clean bixbyite Y2O3(111), ligand transfer O* + SiF4 → O-SiF3* + F*, which hands F to a top Y atom (originally bonded to 5 O), 1.94 nm^2 surface supercell; RPBE//r2SCAN+rVV10 (remark: not checked against measurements; the ligand ends on another atom); ΔE_rxn (separated reactants → product) -2.01 eV